Simulation summary

When FeCo2 (C2/m) is calculated with hybrid DFT (HSE06), the DOS within ~0.2 eV of E<sub>F</sub> is 0.325 states/eV per atom, the spin polarization near E<sub>F</sub> is -28.98 % and the largest atomic spin magnetic moment is 3.140 Bohr magnetons.
When CuI2Cl (P21/m) is calculated with DFT (r2SCAN), the enthalpy of formation is -0.40 eV/atom.
We ran DFT (r2SCAN) on a neutral V<sub>Ni</sub> center in tetragonal GeIrNi<sub>2</sub> (P4/mmm, no. 123) (32 atoms per supercell) and found that its DOS within ~0.4 eV of E<sub>F</sub> is 0.828 states/eV per atom.
When a (10-10) film of MgIn2As2 (about 10 Å thick (on the ordered crystal's own axes), with Al for the outermost In) is calculated with WC (remark: doubtful), the DOS within ~0.2 eV of E<sub>F</sub> is 0.573 states/eV per atom.